Calculated properties

DFT (r2SCAN) gives the (010) face of Cu6Zn5Al (space group Cmmm, no. 65) (6.3 Å thick) an average nearest-neighbour interatomic distance of 2.507 Å, a slab thickness between the outermost nuclei of 4.285 Å and a minimum interatomic distance of 2.478 Å.
r²SCAN+rVV10 predicts that the (010) face of PtAgO2 (space group C2/m, no. 12) (7.7 Å thick) has an E_surf of 2.09 J/m^2.
DFT-PBEsol predicts that Sr2AlGeAs (space group P2_1/m, no. 11) has a Debye temperature from elastic constants of 231.6 K.
DFT-PBEsol predicts that the (110) face of V3W5 (space group P4/mmm, no. 123) (6.5 Å thick) has an E_surf of 3.49 J/m^2.
hybrid DFT (HSE06) predicts that the (10-10) face of La6IrSn2 (space group P-62m, no. 189) (22.0 Å thick) has a work function Φ of 2.46 eV.
PBEsol+DMFT gives Ti substituting for V in VZrCN (space group R-3m) (1 in 8) a highest long-lived on-site d-electron moment in the paramagnetic (PM) phase of 0.254 μ_B and a largest instantaneous d-shell moment m_inst of 1.770 μ_B.
DFT (r2SCAN) gives a neutral missing Sb atom (site 2 of 3) in GaBPSb (space group Cm, no. 8) (24-atom host supercell) a mean outward relaxation of the nearest neighbours around the defect of -0.080 Å and a greatest distance moved by any host atom of 0.612 Å.
optB88-vdW predicts that Sc2HfN2 (space group R-3m, no. 166) has a near-Fermi-level density of states (DOS, window half-width ≈ 0.4 eV) of 0.580 states/eV per atom.
hybrid DFT (HSE06) gives the (010) surface of PdZn5 (space group Cmmm) (11.5 Å film) a calculated VBM–CBM gap of 0.00 eV.
hybrid DFT (HSE06) gives the (11-20) surface of ScCuSe2 (space group P3m1) (3.9 Å film) an E_surf of 0.37 J/m^2.
hybrid DFT (HSE06) gives the (110) face of Ag8Ga (space group I4/mmm, no. 139) (12.1 Å thick) a work function Φ of 4.03 eV.
DFT (r2SCAN) gives the (001) face of Sc2FeC2 (space group C2/m, no. 12) (10.8 Å thick) a work function Φ of 3.05 eV.